First-principles data

HSE06 run on Si (silicon), complex of a substitutional Ag atom and an interstitial H atom, charge +1, spin 1/2, about C1 symmetry, nucleus: Ag with 1 H at 1.77 Å and 4 Si at 2.40 to 2.77 Å, part of the defect, 2.52 Å from the atom with the most spin finished: N↑ − N↓ in the atom's Voronoi cell = 0.132 electrons, s contribution to the site's PAW-sphere spin magnetisation = -0.001 electrons, p-projected spin magnetization within the atom's PAW sphere = 0.027 electrons, d-orbital spin population in the atom's PAW sphere = 0.018 electrons
B3LYP-D4/C-PCM run on oxidation of the Si–Ge bond in the SiGe cluster model Si(SiH₃)₂(OH)-GeH₃ by H₂O₂ in aqueous solution, 3 further explicit waters, etchant at 1 mol/L, multistep oxidation (remark: this method missed its lab check; ωB97M-V's barriers for Ge and SiGe are far above those from measured etch rates) finished: free energy rise between the two structures that determine the ωB97M-V barrier (25 °C) = 86.1 kJ/mol
transition-state theory on rev-vdW-DF2//r²SCAN+rVV10 run on bare Ru(0001), reaction [C4H9S]* + Hf(MeCp)2Me(OMe) → Me* + [C4H9S]Hf(MeCp)2(OMe) (Hf(MeCp)2Me(OMe) = methoxo(methyl)bis(methylcyclopentadienyl)hafnium) at a full inhibitor layer of butanethiol (bound by BuSH → C4H9S* + ½ H2; 5.7 per nm²), 1.57 nm² cell, gas at 10 Pa (remark: not checked against measurements; an inhibitor lifts off the surface, over an unknown barrier; from a constrained structure, not a true saddle; the final products' energy is unknown; with estimated vibrations) finished: log10 of net reaction events per site per second at 150 °C, disregarding competing reactions = -82.1, log10 of net reaction events per site per second at 250 °C, disregarding competing reactions = -67.2, log10 of net reaction events per site per second at 350 °C, disregarding competing reactions = -57.1
optB88-vdW//r²SCAN+rVV10 run on methylated amorphous SiO2 (a model of SiOCH), with 2.8 Si-CH3 and 1.4 OH per nm², reaction [C2H3O2]* + Ta(NMe2)5 → NMe2* + [C2H3O2]Ta(NMe2)4 (Ta(NMe2)5 = pentakis(dimethylamido)tantalum) at a full inhibitor layer of acetic acid (bound by AcOH + OH* → C2H3O2* + H2O; 0.7 per nm²), 1.45 nm² cell (remark: not checked against measurements; one patch of a glass that a learned potential made; the slab may have a lower form) finished: E_TS relative to the separated reactants = 1.13 eV, activation energy from the adsorbed state = 2.07 eV, E(adsorbed products) − E(separated reactants) = -1.96 eV, ΔE_rxn (separated reactants → separated products) = -0.80 eV
r²SCAN on r²SCAN+rVV10 geometries run on TiN(111) covered by 2/3 ML O + 1/3 ML OH, both on the N sites that continue the bulk lattice, C atom (in a molecule with no bond to the surface; bonded to 3 H and N; one of 3 alike) of intact adsorbed NMe3, coverage 1.08 per nm² (remark: an idealized termination; the hole is probably overscreened in this small cell; a charge-transfer final state, so the main line may lie higher) finished: q_Bader(C) with the core hole (hole charge included) = -0.86 e, number of electrons gained by the adsorbate on core-hole formation from Bader analysis, which overestimates the charge transfer = 0.61
RPBE run on the coincidence interface of B20 CoSi(001) with Ti(0001), matched at 6:15 surface cells, rotated by 0°, Ti strained by 3.4% and -0.5% (remark: not checked against measurements; an idealized interface; the partner is strained, as a thick film wouldn't be; the partner has distorted; the interface was relaxed in a higher electronic state; its electronic or magnetic state is unsure) finished: cleavage energy within the CoSi, with the interfacial CoSi layer remaining attached = 2.92 J/m2
r²SCAN run on Σ35 (513)[11-2] symmetric tilt grain boundary in rock-salt ZrN (remark: not checked against measurements) finished: work of separation relative to the crystal's relaxed free surfaces = 2.70 J/m2, single-crystal cleavage work parallel to the boundary planes = 4.94 J/m2
r²SCAN run on Sr-Zr co-doped wurtzite GaN with 4.17% Sr and 4.17% Zr on the cation sites, stress-free, one quasi-random Ga44Sr2Zr2N48 cell, single domain (remark: the same calculation in r2SCAN+rVV10 missed its lab check) finished: piezoelectric charge constant d33 = 3.8 pm/V, piezoelectric charge constant d31 = -1.8 pm/V, piezoelectric charge constant d15 = -3.5 pm/V, thin-film piezoelectric coefficient d33,f along c, substrate-clamped = 2.74 pm/V
transition-state theory on r²SCAN+rVV10 run on OSG (SiCOH) with a Si-CH₂-Si to Si-O-Si ratio of 1:3 (Si₃₂C₁₆O₄₈H₃₂ cell), reaction Si-O + H2 → Si-H + H-O of one molecule with one Si-O bond, at one 1.62 Å bond picked as typical, with the attacked Si bonded to 3 O and 1 C, and the leaving O to 2 Si at an angle of 138° to the bond (remark: not checked against measurements; the glass is a bond-switching model; may be several orders of magnitude too high; no tunnelling or back reaction) finished: log10(k/s⁻¹) at 25 °C, with the molecule already next to the bond = -38.4, decadic logarithm of the rate in s⁻¹, normalised per bond, with the dissolved molecules in equilibrium with 1 bar of gas at 25 °C = -43.5
r²SCAN run on Σ15 (5-12)[11-2] symmetric tilt grain boundary in bcc W (remark: not checked against measurements) finished: work of separation = 5.22 J/m2
CCSD(T)//ωB97X-D3(BJ) run on the gas-phase dissociative electron attachment e⁻ + AsOBr → AsBr⁻ + O (remark: not checked against measurements) finished: thermochemical threshold at 0 K = 3.78 eV
PBE0-D3(BJ)//ωB97X-D3(BJ) run on dissociative electron attachment to gas-phase TeOF yielding TeO⁻ + F (remark: not checked against measurements) finished: thermochemical threshold at 0 K = 1.91 eV
r²SCAN-D4//ωB97X-D3(BJ) run on dissociative ionization of gaseous Ge(OH) to Ge + OH⁺ + 2 e⁻ by electron impact (remark: not checked against measurements; an atom's spin-orbit lowering may be too small) finished: thermochemical threshold at 0 K = 17.22 eV
optB86b-vdW on r²SCAN geometries run on CoSi₂ (cobalt disilicide) (space group Fm-3m), vacancy-mediated migration of Mo, on Co's site, paired with a vacancy of Co (remark: not checked against measurements; a structure wasn't relaxed in its final electronic state; an upper bound; activation energies built on it missed their lab check) finished: 3D migration barrier = 2.33 eV, maximum saddle-point energy of the dopant-moving jumps, with the lowest dopant–vacancy pair as zero = 1.21 eV
B3LYP-D4/C-PCM run on fourth transition state in the aqueous cleavage of the Si-Si bond of SiH2(SiH3)-SiH3 (a cluster model of silicon) by HF2⁻, 3 further explicit waters, etchant at 1 mol/L, associative path; at this point: 2 H transfers finished: r(Si–Si_leaving) = 6.097 Å, imaginary frequency magnitude = 734 cm⁻¹
B3LYP-D4/C-PCM with no outer waters run on [RuF₃(H₂O)₃]+ in water, octahedral, triplet finished: d(O–H) of the most positively charged hydrogen = 0.976 Å, zero-point energy (ZPE) = 221.6 kJ/mol, CN of Ru = 6
r²SCAN run on amorphous multicomponent oxide with In, Ga and Zn cations in a mole ratio of 1:1:2, H atom (neighbours Zn at 1.75 Å (which has 5 O); nearest O at 2.28 and 2.49 Å) with the most spin in its sphere at interstitial H (charge 0; as H on metal; nearest metals Zn at 1.7 Å, Zn at 2.3 Å, In at 2.7 Å, Ga at 2.7 Å and Zn at 3.0 Å) (remark: a learned potential made the glass; this form is never the stable one in HSE06) finished: isotropic ¹H HFCC = 1001 MHz, smallest-magnitude principal value of the ¹H hyperfine tensor = 998 MHz, principal hyperfine parameter A_ii of ¹H (second largest in magnitude) = 1001 MHz, largest-magnitude principal value of the ¹H hyperfine tensor = 1004 MHz
PBE0-D3(BJ)//ωB97X-D3(BJ) run on the gas-phase dissociative electron attachment e⁻ + GeMeF3 → GeMeF2 + F⁻ (remark: not checked against measurements) finished: thermochemical threshold at 0 K = 2.13 eV
r²SCAN+rVV10 run on clean GaN(10-10), reaction In (adatom) + Ga (top layer) → In (top layer) + Ga (adatom) (an adatom's exchange into the top layer), 1.32 nm² cell (remark: not checked against measurements) finished: reaction energy ΔE = 0.87 eV
r²SCAN+rVV10 run on Ti-doped monoclinic HfO₂ (P21/c) with 3.12% of cation sites substituted, stress-free, one quasi-random Hf31TiO64 cell finished: average Bader charge of Ti = 2.35 e, average Bader charge of Hf = 2.72 e, average Bader charge of O = -1.36 e
r²SCAN+rVV10 run on TaF₅ adsorbed on the clean RuAl(110) surface, coverage 1.00 per nm², intact finished: adsorbate net charge from Bader analysis = -0.78 e, change in work function on adsorption (ΔΦ) = 0.85 eV
r²SCAN run on amorphous ternary oxide containing indium and gallium in a mole ratio of 2 to 1, O atom (bonded to 1 In and 2 Ga; 2.71 Å from the defect) at interstitial H (charge -1; as H on metal; nearest metals Ga at 1.8 Å, In at 1.8 Å, In at 2.9 Å, Ga at 3.0 Å and Ga at 3.3 Å) (remark: such values missed their lab check; a learned potential made the glass; usually not the lowest form at this charge) finished: C_Q (e²qQ/h) of ¹⁷O = 4.67 MHz, η (EFG) = 0.45
ωB97M(2)//PBE0-D3(BJ) run on gas-phase reaction IrO2 → IrO + O (remark: not checked against measurements; spin-orbit coupling is treated only roughly) finished: Δ_rH(298 K) = 581.2 kJ/mol
rev-vdW-DF2 run on Hf(NH₃)* dissociation to Hf(NH₂)* + H* on the HfN(100) surface exposing both Hf and N (remark: the program warned about an electronic state; the barrier may be too low, as DFT didn't follow the whole path) finished: N-H separation at the saddle point for the dissociating bond = 1.30 Å, rigid-slab imaginary frequency at the first-order saddle point, given as a positive number = 1197 cm⁻¹, net Bader charge of the adsorbate at the transition state = 0.21 e, ΔE_ZPE‡ for the forward reaction = -0.17 eV
PBEsol ΔSCF on HSE06 geometries run on In-terminated InAs(001) capped with Al₂O₃, As atom (bonded to 4 In at 2.63 to 2.64 Å; 8.2 Å into the InAs from the interface) in a stack (remark: atoms' shifts narrowly missed their lab check; one small model of the interface) finished: arsenic 3d binding energy minus its average over the interior of the InAs = -0.01 eV, As 3d core-level shift in the initial-state approximation, referenced to the mean line inside the InAs = -0.01 eV, As 3d binding-energy shift due to final-state effects (reference: average line inside the InAs) = 0.00 eV
r²SCAN+rVV10 with PBEsol's Born charges and ε∞ run on orthorhombic perovskite SZO (space group Pnma) finished: ε_s (at 0 K) = 34.4
scalar-relativistic ωB97M-V run on Ga–Br pair (neutral atoms, isolated), lowest electronic state found, relative to the separate atoms (remark: not checked against measurements) finished: interaction energy at a separation of 0.6 Å = 974.8 eV, interaction energy at a separation of 0.7 Å = 555.6 eV, interaction energy at a separation of 0.8 Å = 315.0 eV, interaction energy at a separation of 0.9 Å = 187.6 eV, interaction energy at a separation of 1 Å = 116.5 eV, interaction energy at a separation of 1.1 Å = 74.18 eV
CCSD(T)//ωB97X-D3(BJ) run on gas-phase ion-pair formation e⁻ + SiH3(nPr) → SiH2(nPr)⁺ + H⁻ + e⁻ (remark: not checked against measurements) finished: thermochemical threshold at 0 K = 10.16 eV
r²SCAN-D4/SMD//B3LYP-D4 run on the aqueous cleavage of the P-O bond of PO(OH)2-OPO(OH)2 (a cluster model of phosphosilicate glass) by HF with H3O⁺, 3 further explicit waters, etchant at 1 mol/L, its parts already together, associative path (remark: this method missed its lab check; the change with temperature is unreliable) finished: log₁₀(k_TST/s⁻¹) per bond (80 °C, [preassociated etchant] = 1 M) = 2.2
r²SCAN on r²SCAN+rVV10 geometries run on low-k organosilicate glass (SiCOH) with a 1:1 CH3:Si ratio (Si₂₂C₂₂O₃₃H₆₆ supercell), reaction Si-CH3 + H2O → Si-OH + CH4 of one molecule with one Si-CH3 bond, mean over 3 typical bonds (remark: the same calculation in r2SCAN+rVV10 missed its lab check on reaction energies; the glass is a bond-switching model) finished: reaction energy (relative to the gas-phase molecule and pristine glass, by-product in the gas phase, negative if exothermic) = -1.28 eV
HSE06 (relaxed in HSE06) run on O interstitial in amorphous In-Ga-Zn-O (In:Ga:Zn = 4:2:3), at a site where it rests at charge 0 as a peroxide ion, with O bonded to Ga at 1.96 Å, In at 2.19 Å, and O bonded to In at 2.09 Å, Zn at 2.19 Å, In at 2.64 Å (remark: a learned potential made the glass; not checked against measurements, and a related check on crystals missed; one site in one model; includes a lasting rearrangement of the glass) finished: effective Hubbard correlation energy U of the defect = 0.09 eV
RPBE//r²SCAN+rVV10 run on HfF4(100), reaction Hf(Me2amd)* + 3 F* → Hf vacancy + HfF3(Me2amd)(g) (Me2amd = N,N'-dimethylacetamidinate) at a top Hf atom (originally bonded to 6 F), 1.52 nm² cell (remark: not checked against measurements) finished: E_des of the etch product = 0.65 eV